formula & case & theory & Ag 5s weight in the hole orbital created by vertical ionization [%] & P 3s weight in the hole orbital created by vertical ionization [%] & P 3p weight in the hole orbital created by vertical ionization [%] & weight of the vertical-ionisation hole orbital outside the span of the occupied free-atom shells [%] & RMS radius of the vertically ionized orbital [Å] \\
\hline
gaseous Ag(PF3) & name: (trifluorophosphine)silver & ωB97M-V//ωB97X-D3(BJ) & 74 & 7 & 6 & 9 & 2.0 \\